Pb3Cd2S3Te2 [R3m, rhombohedral] by LDA => average electron effective mass 0.20 mₑ
ordered KTa0.5Nb0.5O3 [R3, rhombohedral] by optB88-vdW => average volume per atom 15 Å3/atom
Mn3Sn [P4mm] by PBEsol+DMFT => computed band gap E_g 0.0 eV [observed: Mn3Sn (P63/mmc): band gap 0 eV (a metal, no gap)]
ordered Al0.5In0.25Ga0.25P0.25Sb0.75 [Amm2, orthorhombic] by HSE06 => enthalpy of formation -0.2 eV/atom
CoSn2 [Fm-3m, cubic] by PBEsol+DMFT => computed band gap E_g 0.0 eV
TaTiMo4 [P-3m1, trigonal] by PBEsol => average volume per atom 16 Å3/atom
CsMgAgTe2 [Cmme] by r²SCAN => average electron effective mass 0.37 mₑ
Zr2RuSi2 [Immm, orthorhombic] by PBEsol => density of states within about 0.2 eV of the Fermi energy 0.564 states/eV per atom, G_H 101.1 GPa, Hill-averaged Young's modulus 255.5 GPa, Drude ħω_p (rms average over x, y and z) 3.374 eV, directionally averaged resistivity–mean free path product 16.54 10⁻¹⁶ Ω m², ν (Hill average) 0.264
CdSnO3 [P2_1/m, monoclinic], -2.25% strain applied along the [010] axis by r²SCAN => cell parameter a 5.864 Å, unit-cell parameter b 3.179 Å, unit-cell parameter c 8.389 Å, density 6.257 g/cc, mean nearest-neighbour distance 2.058 Å, d_min(O–first shell) 2.007 Å [observed: unstrained CdSnO3 (perovskite type, Pnma): density 7.615 g/cm³ (X-ray cell volume)]
Cd2HfSnO6 [R3, rhombohedral], (0001) in-plane biaxial strain of -1.5% by PBEsol => static relative permittivity 19
GeSi3 [P-4m2], at 3 GPa by GW (G₀W₀@PBE) => computed band gap E_g 0.7 eV
Y6C2NO3 [C2/m, monoclinic] by SevenNet-0 (machine-learned potential) => average volume per atom 15 Å3/atom
Y2Rh4GaB3C2 [Amm2, orthorhombic] by r²SCAN => mean nearest-neighbor distance d_NN(Ga) 1.854 Å
CoSb2-type IrN2, -1.5% strain applied along the [100] axis by HSE06 (remark: without LO-TO splitting) => top zone-centre optical mode 993 cm-1
SrCaPd2O6 [Amm2] by PBEsol => bulk elastic modulus 152 GPa
ordered ZnZr0.5Ti0.5 [P4mm, tetragonal] by OFR2 => density of states within about 0.2 eV of the Fermi energy 0.785 states/eV per atom, ⟨v_F⟩ 2.952 10⁵ m/s